Calculated properties

AuCl36Pu6Rb5 [R3, no. 146] was studied in r2SCAN+U, where its formation energy equals -1.7 eV per atom.
NdNiGe [Pnma] was studied in r2SCAN meta-GGA, where its bulk modulus equals 84 GPa.
CrN33O15Zr31 [P1, no. 1] was studied in r2SCAN meta-GGA, where its energy above competing phases equals 34 meV/atom.
Within r2SCAN meta-GGA, CHf6O14 [P-1, no. 2] is found to have a formation energy of -3.4 eV per atom.